Rb2HI in #166
functional: HSE06 hybrid DFT
theoretical bandgap energy: 4.43 eV

Lu2ZnO4 in #12
functional: GW (G0W0 from r²SCAN)
theoretical bandgap energy: 4.98 eV